r²SCAN+rVV10 predicts that the reaction NiCl2* + NH3(g) → NiCl2(NH3)* at a top Ni atom (originally bonded to 5 O) on bare NiO(100) surface (1.38 nm^2 surface supercell) (remark: not checked against measurements) has a ligand uptake energy (negative = exothermic) of -1.11 eV.
HSE06 hybrid DFT predicts that the Hf_{Si}–C_{Si} complex in β-N4Si3 (space group No. 176) (total magnetization (μB): 0 for q = 0, 1 for q = -1) has a (0/-) thermodynamic transition level above the valence band edge of 3.50 eV and a (0/-) thermodynamic transition level below the conduction band edge of 2.27 eV.
r²SCAN+rVV10//rev-vdW-DF2 gives the splitting of surface-bound SiH3Cl into adsorbed SiH2Cl and one hydrogen adatom on the silicon-terminated (112) face of tetragonal WSi2 precovered with 16.9 fluorine atoms per square nanometer (cell cross-section 1.24 nm^2) (remark: the same calculation in rev-vdW-DF2 missed its lab check on clean surfaces' barriers; the layer has a lower arrangement that the search missed; the barrier may be too high, as the path starts above the reactants' lowest state; the surface itself rearranges; the layer rearranges into a higher form than its reference, and a lower one may exist; may include a further rebuilding of the surface) an energy of the activated complex relative to the reactant in the gas phase of 2.13 eV.
PBEsol ΔSCF on r²SCAN geometries predicts that an O atom (bonded to 2 Hf at 1.91 to 1.99 Å with an angle of 122°; 2.2 Å from the defect's centre; 2.3 Å into the amorphous HfO2 from the electrode's outer plane) at a Ti vacancy (in the electrode's outer plane) in a stack of metal-insulator-metal stack (amorphous HfO2, Ti3AlC(001) electrodes) (remark: atoms' shifts narrowly missed their lab check; one small model of the interface; the stack's own moments are left out) has a ΔBE (O 1s, same atom, with defect minus without) of -0.39 eV, an initial-state O 1s binding energy shift relative to the same atom in the defect-free structure of -0.62 eV and a final-state (screening) contribution to the O 1s binding energy shift relative to the same atom in the defect-free structure of 0.23 eV.
LAK on r²SCAN geometries gives a Ga atom (bonded to 5 O; 3.51 Å from the defect) at an O vacancy (charge +2; the missing O was bonded to 1 In, 1 Ga and 1 Zn; nearest metals Zn at 1.7 Å, Ga at 1.9 Å, In at 2.3 Å, Ga at 3.5 Å and Ga at 3.8 Å) in In-Ga-Zn oxide (amorphous, 2:3:1 metal atomic ratio) (remark: such values missed their lab check; a learned potential made the glass) a nuclear quadrupole coupling constant C_Q of ⁷¹Ga of 12.7 MHz.
ωB97M-V//ωB97X-D3(BJ) gives gaseous CoH(iPr-amd) (name: (N,N'-diisopropylacetamidinato)hydridocobalt) a change in anion energy upon geometry optimization from the neutral structure of -0.12 eV.
r²SCAN+rVV10 gives a gain peak (mostly the O-H stretch of hydrogen-bonded OH bonded to Ga and In; the lower in wavenumber of 2 such) in the infrared difference spectrum (after less before, reacting groups only, field normal to the surface, 20 cm-1 line width) of the step O-H* + O-WF5* → (O)2WF4* + HF (earlier: WF6 binds at O-H and loses F as HF) on a-InGaZnO4 surface at a coverage of 6.9 OH/nm² (supercell cross-section 1.2 nm²) (remark: such values missed their lab check in r2SCAN+rVV10; one small patch, and a learned potential made the glass; the product may have lower forms) a vibrational frequency in the harmonic approximation of 3180 cm^-1.
r²SCAN ΔSCF on r²SCAN+rVV10 geometries gives an N atom (bonded to 2 C and Zr, and to Zr of the surface; one of 2 alike) of intact adsorbed Zr(NMe2)4 on hydroxylated m-ZrO2(-111) at a bridging OH coverage of 4.5 nm⁻² (adsorbate coverage of 0.75 per nm²) (remark: not checked against measurements; a bond of the surface opens) a change in N 1s binding energy from that of N bonded to 2 C and Zr in tetrakis(dimethylamino)zirconium vapour of -0.45 eV, a ΔE_B(N 1s), initial-state part (vs. N bound to 2 C and Zr in gas-phase Zr(NMe2)4) of 0.66 eV and a relaxation contribution to the N 1s BE shift relative to N bonded to 2 C and Zr in the free Zr(NMe2)4 molecule of -1.11 eV.
RPBE on rescaled r²SCAN geometries predicts that migration of the S interstitial in W (space group No. 223) (remark: not checked against measurements) has a migration barrier for 3D diffusion without ZPE correction of 0.86 eV and an activation energy for three-dimensional migration including r2SCAN zero-point energy of 0.83 eV.
DFT-LDA predicts that BaTiO3 (perovskite, 8 f.u. cell, 4 Pb in place of Ba) (single SQS realization, relaxed to zero stress then held at constant strain, P42mc symmetry, a ≤ b ≤ c in the pseudocubic frame, monodomain state at 0 K) (remark: the same calculation in r2SCAN+rVV10 missed its lab check; the cell is polar, so this may be a frozen ferroelectric's response) has a dielectric constant along b between fields of ±1 MV/cm of 197, an induced polarization ΔP along b at E = 1 MV/cm of 17.36 μC cm⁻² and a W_st (1 MV/cm, E ∥ b) of 7.65 J/cm³.
PBEsol on HSE06 geometries predicts that Cr_{La} in hexagonal La2O3 (space group No. 164) (charge -2, spin 5/2, about C1 symmetry, nucleus: La with 8 O at 2.35 to 2.92 Å, 5.52 Å from the atom with the most spin) (remark: hardly checked against measurements for such a metal; this charge is never the stable one; the ground state is unsure; the isotropic part lacks core polarization) has an isotropic HFCC for lanthanum-139 of 2.96 MHz and an anisotropic ¹³⁹La hyperfine coupling constant b (A∥ = a + 2b) of 0.31 MHz.
r²SCAN+rVV10//rev-vdW-DF2 predicts that CHOH adsorbed on Ir(111) already carrying 2.9 PF3 adsorbates per square nanometre (cell cross-section 1.03 nm^2) (remark: the same calculation in rev-vdW-DF2 missed its lab check on clean surfaces) has an energy of formation from CH4(g), H2O(g) and H2(g) of 0.98 eV and an adsorption energy difference from the bare surface (positive if weaker) of 0.01 eV.
LAK on r²SCAN+rVV10 geometries predicts that 2H-WSe2 (P63/mmc) with V on 4.17% of the W sites (6.7×10²⁰ cm⁻³) (bulk layered crystal, periodic array of neutral dopants, at the undoped r2SCAN+rVV10 lattice, no spin-orbit coupling) (remark: the same calculation in HSE06 missed its lab check) has a computed change in E_g on adding as many holes to the undoped host in jellium of 0.001 eV.
HSE06 hybrid DFT predicts that the Y_{Hf}–Y_{Hf} complex in HfO4Si (space group No. 141) (charge 0, spin 1, about C2h symmetry, nucleus: Y with 8 O at 2.13 to 2.45 Å, part of the defect, 2.35 Å from the atom with the most spin, mean of 2 alike) (remark: the isotropic part lacks core polarization) has an isotropic HFCC of ⁸⁹Y of 3.41 MHz and an anisotropic ⁸⁹Y hyperfine parameter b (A∥ = a + 2b) of 0.09 MHz.
r2SCAN meta-GGA predicts that N on O's site near the interface of amorphous HfO2 on amorphous InGaZn4O7 (0.7 Å into the amorphous HfO2 from interface 2, at a site bonded to 3 Hf, Fermi level at the VBM of amorphous InGaZn4O7, against N2 molecules and O2 molecules) (remark: one site in one model; includes a wider rearrangement of the stack; not converged with the cell's size; not checked against measurements) has a ΔE_f, charge state +2 of 2.77 eV.
LAK on r²SCAN geometries gives an O atom (bonded to 1 In and 2 Ga; 3.24 Å from the defect) at an O vacancy (charge 0; the missing O was bonded to 1 In and 2 Ga; nearest metals In at 1.8 Å, Ga at 1.8 Å, Ga at 2.7 Å, Ga at 3.0 Å and In at 3.6 Å) in a-InGaO (In:Ga = 2:1) (remark: such values missed their lab check; a learned potential made the glass; the structure isn't a minimum in HSE06; it may ionize in a larger cell) a ¹⁷O quadrupolar coupling constant C_Q of 5.23 MHz.